{"formula": "monoclinic C2 Hf3 Zr1", "sg": "Pm", "xc": "WC", "electronic density of states near the Fermi level (within about 0.2 eV) [states/eV per atom]": 0.540}
{"formula": "CoAl2Ge2", "sg": "C2/m", "xc": "GGA-PBEsol", "electronic density of states near the Fermi level (within about 0.2 eV) [states/eV per atom]": 0.325}
{"formula": "WCo3Si5", "sg": "I-4m2", "xc": "r²SCAN", "electronic density of states near the Fermi level (within about 0.2 eV) [states/eV per atom]": 0.262, "VRH shear modulus G [GPa]": 94.46, "Young's modulus (Voigt–Reuss–Hill average) [GPa]": 245.9, "second-order elastic constant C11 [GPa]": 353.6, "second-order elastic constant C12 [GPa]": 118.8, "second-order elastic constant C13 [GPa]": 153.6}
{"formula": "rhombohedral Cu1 Gd1 O3", "sg": "R-3c", "xc": "WC", "electronic density of states near the Fermi level (within about 0.2 eV) [states/eV per atom]": 0.248, "spin polarization near the Fermi level [%]": -1.73, "largest atomic spin magnetic moment [Bohr magnetons]": 6.899}
{"formula": "tetragonal Mg5 Ti1 Zr4", "sg": "P4/mmm", "case": "+1% biaxial strain in the (001) plane", "xc": "r²SCAN", "electronic density of states near the Fermi level (within about 0.2 eV) [states/eV per atom]": 0.612, "energy difference ΔE with respect to the unstrained lattice [meV per atom]": 0.816, "mean biaxial stress (tension positive) [GPa]": 0.613}
{"formula": "trigonal Ag2 Cu1 In2 Ni1", "sg": "P3m1", "case": "-4.5% biaxial strain in the (0001) plane, other dimensions held", "xc": "r²SCAN", "electronic density of states near the Fermi level (within about 0.2 eV) [states/eV per atom]": 0.273, "energy difference ΔE with respect to the unstrained lattice [meV per atom]": 66.12, "mean biaxial stress (tension positive) [GPa]": -16.05}
{"formula": "rhombohedral Br6 In1 Ti1", "sg": "R-3", "xc": "GGA-PBEsol", "electronic density of states near the Fermi level (within about 0.2 eV) [states/eV per atom]": 0.338}
{"formula": "hexagonal In2 Lu6 Pd1", "sg": "P-62m", "xc": "r²SCAN", "electronic density of states near the Fermi level (within about 0.2 eV) [states/eV per atom]": 1.073}
{"formula": "tetragonal Co4 Nb1 Ti5", "sg": "P4/mmm", "case": "at 9 GPa", "xc": "LDA", "electronic density of states near the Fermi level (within about 0.2 eV) [states/eV per atom]": 1.187, "largest atomic spin magnetic moment [Bohr magnetons]": 0.000}
{"formula": "orthorhombic Ag1 Al1 Cu1 Ni1", "sg": "Pmmm", "xc": "LDA", "electronic density of states near the Fermi level (within about 0.2 eV) [states/eV per atom]": 0.397, "⟨vF⟩ [10⁵ m/s]": 6.271}
{"formula": "tetragonal Au4 Ga3 La1", "sg": "P4/mmm", "xc": "HISS", "electronic density of states near the Fermi level (within about 0.2 eV) [states/eV per atom]": 0.398}
{"formula": "Cu3FeS4", "sg": "I-42m", "xc": "TM", "electronic density of states near the Fermi level (within about 0.2 eV) [states/eV per atom]": 0.470, "spin polarization near the Fermi level [%]": 58.31, "largest atomic spin magnetic moment [Bohr magnetons]": 2.756}
{"formula": "Ir4CuAl3", "sg": "Pmmm", "xc": "r²SCAN", "electronic density of states near the Fermi level (within about 0.2 eV) [states/eV per atom]": 0.363, "VRH shear modulus G [GPa]": 121.2, "Young's modulus (Voigt–Reuss–Hill average) [GPa]": 313.5, "Hill-averaged Poisson ratio": 0.293, "vL (polycrystal) [km s⁻¹]": 5.380, "isotropic aggregate VS [km s⁻¹]": 2.911}
{"formula": "monoclinic S3 Sc5 Se1 Si1", "sg": "Cm", "case": "-3.6% biaxial strain in the (010) plane", "xc": "LDA", "electronic density of states near the Fermi level (within about 0.2 eV) [states/eV per atom]": 0.408}
{"formula": "Fe5CoRh2", "sg": "I4/mmm", "case": "-0.75% biaxial strain in the (001) plane", "xc": "LDA", "electronic density of states near the Fermi level (within about 0.2 eV) [states/eV per atom]": 0.916, "spin polarization near the Fermi level [%]": -40.89, "largest atomic spin magnetic moment [Bohr magnetons]": 2.784, "energy difference ΔE with respect to the unstrained lattice [meV per atom]": 1.166, "mean biaxial stress (tension positive) [GPa]": -1.936}
{"formula": "Sr2Ti2Bi2OF2", "sg": "I4/mmm", "xc": "GGA-PBEsol", "electronic density of states near the Fermi level (within about 0.2 eV) [states/eV per atom]": 0.381}